compound	symmetry	functional	ΔEf [eV/atom]
monoclinic WOSeCl6	#5	r2SCAN+rVV10	-1.1
cubic ZrNbZn4	#216	PBEsol	-0.2
rhombohedral TiRh5Ir4	#166	r2SCAN	-0.3
monoclinic Ac2MgZrO6	#14	PBEsol	-3.4
rhombohedral scandium monoboride (ScB)	#166	LDA	-0.7
tetragonal Ba10Te8I9Cl3	#75	r2SCAN+rVV10	-1.9
monoclinic CuBeF4	#14	r2SCAN+rVV10	-2.7
trigonal TmRh2P2	#164	r2SCAN	-1.2